hydroxyl-terminated β-Ga2O3(010), 5.8 terminal OH and 5.8 bridging OH per nm², reaction O-Sn(OMe)3* + H2O → O-Sn(OH)(OMe)2* + MeOH (co-reactant's ligand exchange; following O-H* + Sn(OMe)4 → O-Sn(OMe)3* + MeOH; the grafted Sn is bonded to two O and one OH of the surface), 1.37 nm² cell; r2SCAN+rVV10; d(H–O) at the TS (bond formed): 1.21 Å; d(Sn–O) at the TS (bond formed): 2.25 Å; d(O–H) at the TS (bond cleaved): 1.18 Å; d(Sn–O) at the TS (bond cleaved): 2.23 Å; lower bound on the magnitude of the imaginary frequency at the transition state: 584 cm⁻¹